the gas-phase dissociation Ru(EtCp)Et⁻ → Ru(EtCp) + C2H5⁻ was studied in ωB97M-V//ωB97X-D3(BJ) (remark: not checked against measurements), where its dissociation energy at 0 K equals 3.79 eV.
Within ωB97M-V//ωB97X-D3(BJ), the dissociation of RuO$_{2}$⁻ into RuO and O⁻ in the gas phase (remark: not checked against measurements; unsure, as CCSD(T) disagrees) is found to have a dissociation energy at 0 K of 6.02 eV.
the reaction SiHF$_{2}$Br⁺(g) → SiHFBr(g) + F⁺(g) was studied in ωB97M-V//ωB97X-D3(BJ) (remark: not checked against measurements), where its dissociation energy at 0 K equals 13.11 eV.
the gas-phase dissociation InEtCl2⁻ → InEtCl + Cl⁻ was studied in ωB97M-V//ωB97X-D3(BJ) (remark: not checked against measurements), where its dissociation energy at 0 K equals 1.96 eV.